First-principles data

Within HSE06, MoNb2Hf (P4/mmm) is found to have a formation enthalpy of -0.01 eV/atom. VCu2NaSe4 (P-42m) was studied in PET-OMAD-S (machine-learned potential), where its formation enthalpy equals -0.58 eV/atom. Within r²SCAN+SOC, SnZnSe (P3m1) is found to have a formation enthalpy of -0.18 eV/atom. Within PET-MAD-S 1.6 (machine-learned potential), Ta3Mo5 (P4mm) is found to have a formation enthalpy of -0.12 eV/atom. Within r²SCAN+D3(BJ), MgCs2I2Cl2 (I4/mmm) is found to have a formation enthalpy of -2.08 eV/atom. Al2Mn7 (P-3m1) was studied in OFR2 (remark: doubtful: it includes the strain energy of another functional's geometry), where its formation enthalpy equals -0.15 eV/atom. Ba2GaAl7 (P-4m2) was studied in HSE06, where its formation enthalpy equals -0.31 eV/atom. Mn2AlIn3 (Fmmm) was studied in HSE06, where its formation enthalpy equals 0.07 eV/atom.